Simulation summary

- HfSiC2 in Pmc21, (010) surface, 6.2 Å film: GW (G0W0 from r²SCAN) calculated minimum direct band gap 1.652 eV